Simulation summary

Calculations on the 193Ir Mössbauer spectrum of IrPtSi2 [Pmc21] with DFT (r2SCAN) yield an iridium isomer shift referenced to metallic iridium of -0.22 mm/s.